compound, case, functional, remark, isotropic ²⁷Al hyperfine coupling a [MHz], axial ²⁷Al hyperfine coupling b (A∥ = a + 2b) [MHz]
alpha-aluminium oxide, "(Hᵢ–Mg_Al) defect complex, charge -1, spin 1/2, about C3 symmetry, nucleus: Al with 6 O at 1.86 to 1.98 Å, 2.77 Å from the atom with the most spin, mean of 3 alike", DD-PBE0 on HSE06 geometries, this charge is never the stable one; the isotropic part lacks core polarization, -2.72, 0.72